DFT results

the gas-phase dissociative ionization e⁻ + ZrCl2(OEt) → ZrCl2⁺ + OEt + 2 e⁻ was studied in CCSD(T)//ωB97X-D3(BJ) (remark: not checked against measurements; a structure keeps a stray imaginary mode), where its reaction threshold energy from thermochemistry at 0 K equals 12.69 eV.

Within ωB97M-V//ωB97X-D3(BJ), the SnF₂⁺ + NH₂ + 2e⁻ channel in electron ionization of gas-phase SnF₂(NH₂) (remark: not checked against measurements) is found to have a reaction threshold energy from thermochemistry at 0 K of 12.08 eV.

Within ωB97M-V//ωB97X-D3(BJ), the gas-phase dissociative electron attachment e⁻ + NbO(NH2)3 → Nb(NH2)3⁻ + O (remark: not checked against measurements; a structure keeps a stray imaginary mode; a ground state's spin is unsure) is found to have a reaction threshold energy from thermochemistry at 0 K of 7.68 eV.

the dissociative attachment process e + CHFBrI → H⁻ + CFBrI in the gas phase was studied in ωB97M-V//ωB97X-D3(BJ) (remark: not checked against measurements), where its reaction threshold energy from thermochemistry at 0 K equals 3.30 eV.

the gas-phase ion-pair formation e⁻ + SiF3(NHMe) → SiF3⁻ + NHMe⁺ (rearranged) + e⁻ was studied in B2GP-PLYP-D3(BJ)//ωB97X-D3(BJ) (remark: not checked against measurements), where its reaction threshold energy from thermochemistry at 0 K equals 8.41 eV.

Within ωB97M-V//ωB97X-D3(BJ), the gas-phase dissociative electron attachment e⁻ + AsH(tBu) → As(tBu) + H⁻ (remark: not checked against measurements) is found to have a reaction threshold energy from thermochemistry at 0 K of 2.17 eV.

the gas-phase dissociative electron attachment e⁻ + AsMe → As + CH3⁻ was studied in r²SCAN-D4//ωB97X-D3(BJ) (remark: not checked against measurements), where its reaction threshold energy from thermochemistry at 0 K equals 2.46 eV.

the gas-phase dissociative electron attachment e⁻ + ZrCpCl2 → ZrCpCl + Cl⁻ was studied in PBE0-D3(BJ)//ωB97X-D3(BJ) (remark: not checked against measurements), where its reaction threshold energy from thermochemistry at 0 K equals 1.54 eV.

the gas-phase ion-pair formation e⁻ + SiH3(SiMe3) → SiH3⁻ + SiMe3⁺ + e⁻ was studied in r²SCAN-D4//ωB97X-D3(BJ) (remark: not checked against measurements), where its reaction threshold energy from thermochemistry at 0 K equals 8.13 eV.

Within r²SCAN-D4//ωB97X-D3(BJ), the gas-phase dissociative ionization e⁻ + Hf(CH2tBu)Cl3 → HfCl3 + CH2tBu⁺ (rearranged) + 2 e⁻ (remark: not checked against measurements) is found to have a reaction threshold energy from thermochemistry at 0 K of 9.53 eV.

Within CCSD(T)//ωB97X-D3(BJ), the gas-phase dissociative ionization e⁻ + SnCl2(NH2)2 → SnCl(NH2)2 + Cl⁺ + 2 e⁻ (remark: not checked against measurements) is found to have a reaction threshold energy from thermochemistry at 0 K of 16.72 eV.

Within PBE0-D3(BJ)//ωB97X-D3(BJ), the gas-phase ion-pair formation e⁻ + MoEtCl4 → MoCl4⁻ + C2H5⁺ + e⁻ (remark: not checked against measurements) is found to have a reaction threshold energy from thermochemistry at 0 K of 6.37 eV.

the O⁻ + SiBr₂⁺ ion-pair channel of gas-phase SiOBr₂ under electron impact was studied in B2GP-PLYP-D3(BJ)//ωB97X-D3(BJ) (remark: not checked against measurements), where its reaction threshold energy from thermochemistry at 0 K equals 13.23 eV.

the gas-phase dissociative ionization e⁻ + SiEt2Cl → SiEtCl + C2H5⁺ + 2 e⁻ was studied in CCSD(T)//ωB97X-D3(BJ) (remark: not checked against measurements), where its reaction threshold energy from thermochemistry at 0 K equals 10.31 eV.

the AlCl₃⁺ + CO + 2e⁻ channel in electron ionization of gas-phase AlCl₃(CO) was studied in PBE0-D3(BJ)//ωB97X-D3(BJ) (remark: not checked against measurements), where its reaction threshold energy from thermochemistry at 0 K equals 11.76 eV.

the gas-phase dissociative ionization e⁻ + CH2FCH=CH2 → CH2FCHCH + H⁺ + 2 e⁻ (parent molecule: 3-fluoropropene) was studied in ωB97M-V//ωB97X-D3(BJ), where its reaction threshold energy from thermochemistry at 0 K equals 18.21 eV.

Within CCSD(T)//ωB97X-D3(BJ), dissociative ionization of gaseous NbFCl into NbF + Cl⁺ + 2 e⁻ by electron impact (remark: not checked against measurements) is found to have a reaction threshold energy from thermochemistry at 0 K of 18.09 eV.

the dissociative attachment process e + HfFCl₂ → Cl⁻ + HfFCl in the gas phase was studied in ωB97M-V//ωB97X-D3(BJ) (remark: not checked against measurements), where its reaction threshold energy from thermochemistry at 0 K equals 1.50 eV.

the gas-phase dissociative electron attachment e⁻ + B(vinyl)2 → B(vinyl)⁻ + C2H3 was studied in B2GP-PLYP-D3(BJ)//ωB97X-D3(BJ) (remark: not checked against measurements; spin-contaminated), where its reaction threshold energy from thermochemistry at 0 K equals 3.48 eV.

dissociative electron capture by gaseous Si(SiH₃)F to give Si(SiH₃)⁻ and atomic fluorine was studied in CCSD(T)//ωB97X-D3(BJ) (remark: not checked against measurements), where its reaction threshold energy from thermochemistry at 0 K equals 4.21 eV.

Within ωB97M-V//ωB97X-D3(BJ), the gas-phase dissociative ionization e⁻ + BMe2(NEtMe) → BMe(NEtMe) + CH3⁺ + 2 e⁻ (remark: not checked against measurements) is found to have a reaction threshold energy from thermochemistry at 0 K of 14.16 eV.

the gas-phase dissociative electron attachment e⁻ + Ta(NEt)H3 → Ta(NEt)H2 + H⁻ was studied in B2GP-PLYP-D3(BJ)//ωB97X-D3(BJ) (remark: not checked against measurements), where its reaction threshold energy from thermochemistry at 0 K equals 2.88 eV.

dissociative electron capture by gaseous AlFI to give AlI⁻ and atomic fluorine was studied in B2GP-PLYP-D3(BJ)//ωB97X-D3(BJ) (remark: not checked against measurements), where its reaction threshold energy from thermochemistry at 0 K equals 4.28 eV.

electron-impact ion-pair formation from gas-phase B(PH₃) giving PH₃⁺ + B⁻ was studied in PBE0-D3(BJ)//ωB97X-D3(BJ) (remark: not checked against measurements; a ground state's spin is unsure), where its reaction threshold energy from thermochemistry at 0 K equals 9.95 eV.